Calculated properties

Q: What does GGA-PBEsol give for the band of the Si-O stretch of OH bonded to Si (mixed with the motion of the slab's own bonds; 4 modes per cell) at the reacting site after the step B-O-H* + HfCl4 → B-O-HfCl3* + HCl (earlier: BCl3 binds at O-H and loses Cl as HCl, then H2O replaces the grafted group's Cl with OH, releasing HCl (twice)) on hydroxylated α-cristobalite SiO2(101) (single silanols, 4.9 OH/nm²) (1.6 nm² surface cell) (remark: not checked against measurements; the product may have lower forms; rough, from few k-points)?
A: The total in-plane IR intensity per cell (both components added) is 330 km/mol.